Calculated properties

r²SCAN+rVV10 predicts that C_1 on Ti(0001) (remark: this method missed its lab check on barriers; the adatom is metastable, as it's lower once it enters or rearranges the surface; it may sink or react before it hops) has a surface migration energy by the hopping mechanism, easiest direction of 0.604 eV.